Calculated properties

We ran SCAN on tetragonal Mg2CdZnO4 [P-4m2] (biaxially strained by +3% in the (001) plane) and found that its mean atomic volume is 12.9 A^3/atom.
When rhombohedral Ga5Al2P3Sb4 [R3m] (biaxially strained by -1.5% in the (0001) plane) is calculated with r2SCAN meta-GGA (remark: without LO-TO splitting), the highest optical phonon frequency at Γ is 442 cm^-1.